DFT results

alpha-cristobalite SiO2 (101) surface carrying 4.9 × 10¹⁴ single silanols/cm², band of the Si-O stretch of OH bonded to Ru and Si (one mode per cell) at the reacting site after the step O-H* + Ru(EtCp)(dmpd) → O-Ru(EtCp)* + Hdmpd (dmpd = 2,4-dimethylpentadienyl), 1.6 nm² surface cell
functional: rev-vdW-DF2
remark: the product may have lower forms
avg. bond length (stretching bonds): 1.675 Å